First-principles data

Q: What does RPBE give for trigonal lithium hexafluorozirconate (remark: doubtful)?
A: The me* is 4.92 m0.

Q: What does PET-MAD-S 1.6 (machine-learned potential) give for Co3NiSi8 (Cmmm) (+0.8% biaxial strain in the (001) plane)?
A: The elastic strain energy is 1.450 meV/atom and the average in-plane stress (σxx + σyy)/2 (tensile > 0) is 2.270 GPa.

Q: What does r2SCAN meta-GGA give for TiIrO₄ (P2₁/c, No. 14) (uniaxial strain ε = -1.5% along [001])?
A: The N(E) within ~0.4 eV of EF is 0.363 states/eV per atom.

Task: estimate the SevenNet-l3i5 (machine-learned potential) result for BaMoS₃ (P6₃/mmc, No. 194) (-0.8% (112̄0) biaxial strain).
Answer: V/N 23 Å³/atom

Task: estimate the r2SCAN meta-GGA result for orthorhombic SrSnO3 (Pnma) (at 2.5 GPa).
Answer: enthalpy difference with respect to the Pm3̄m structure -36.57 meV/atom

Q: What does DFT (PBEsol) give for Pb₂HfTiO₆ (Fm3̄m, No. 225) (-0.75% (001) biaxial strain)?
A: The ρ is 9.546 g/cm³, the average nearest-neighbour interatomic distance is 2.130 Å, the shortest Ti–neighbor distance in the first coordination shell is 1.936 Å, the distance from titanium to the furthest atom in its first coordination sphere is 1.966 Å and the strain component in the direction normal to (001) is 0.518 %.

Q: What does PET-MAD-S 1.6+D3(BJ) (machine-learned potential) give for CdZnAsI (R3m, No. 160) (remark: without LO-TO splitting)?
A: The highest optical phonon frequency at Γ is 268 1/cm.

Q: What does GW (G₀W₀@PBE) give for Mg2ZnO3 (P-3m1) (-3% uniaxial strain along [0001])?
A: The calculated smallest direct gap is 5.350 eV.

Q: What does rev-vdW-DF2 give for NbWSe2Te2 (P3m1) (+3% biaxial strain in the (0001) plane)?
A: The lattice parameter a is 3.588 Å, the unit cell dimension c is 13.34 Å, the ρ is 7.706 g/cm³, the average nearest-neighbour interatomic distance is 2.664 Å, the shortest W–neighbor distance in the first coordination shell is 2.597 Å and the distance from tungsten to the furthest atom in its first coordination sphere is 2.757 Å.

Task: estimate the DFT-LDA result for Te2As2S (C2/m) (+2.4% biaxial strain in the (100) plane).
Answer: V/N 25 Å³/atom

Task: estimate the revPBE result for PZT 50/50 (Pb₂ZrTiO₆) (Pmm2, No. 25) (remark: doubtful: it includes the strain energy of another functional's geometry).
Answer: ΔHf -2.2 eV per atom

Task: estimate the r2SCAN meta-GGA result for Sc3AlN4 (I4/mmm).
Answer: V/N 11 Å³/atom

Q: What does DFT (PBE) give for PbSn4Se5 (I4/mmm) (+1.2% uniaxial strain along [100])?
A: The unit cell dimension c is 30.44 Å, the ρ is 6.303 g/cm³, the average nearest-neighbour interatomic distance is 3.013 Å, the shortest Se–neighbor distance in the first coordination shell is 2.995 Å, the distance from selenium to the furthest atom in its first coordination sphere is 3.104 Å and the mean lateral strain ε_lat is -0.367 %.

Task: estimate the MACE-MPA-0 (machine-learned potential) result for copper aluminum oxide (CuAlO₂) (R3̄m, No. 166).
Answer: ΔHf -1.9 eV per atom

Task: estimate the DFT (PBEsol) result for Cs4Au6S5 (P31m) (-1% uniaxial strain along [11-20]).
Answer: elastic strain energy 0.107 meV/atom and uniaxial stress (+ tensile, − compressive) -0.098 GPa

Q: What does PET-OMat-S (machine-learned potential) give for VAl (P6̄m2, No. 187) (+4.5% (0001) biaxial strain)?
A: The lowest zone-center optical phonon frequency (negative if imaginary) is 190.0 1/cm.